Computed values

cesium lithium chloride (CsLi3Cl4) in #119 / DFT (r2SCAN) / formation energy: -2.10 eV per atom
full-Heusler Sr2AuBi / r2SCAN+rVV10 / formation energy: -0.97 eV per atom
Sr2(BH4)I3 in #160 / DFT (r2SCAN) / formation energy: -1.08 eV per atom
CaHgGa intermetallic in #187 / DFT (r2SCAN) / formation energy: -0.54 eV per atom
sodium titanium nitride (NaTi3N4) in #166 / DFT (r2SCAN) / formation energy: -1.57 eV per atom
CsIn3Bi intermetallic in #129 / r2SCAN+rVV10 / formation energy: -0.19 eV per atom
osmium iridium aluminum boride (OsIrAlB2) in #129 / DFT (r2SCAN) / formation energy: -0.45 eV per atom
rubidium thallium iodide (RbTl3I4) in #221 / r2SCAN+rVV10 / formation energy: -0.95 eV per atom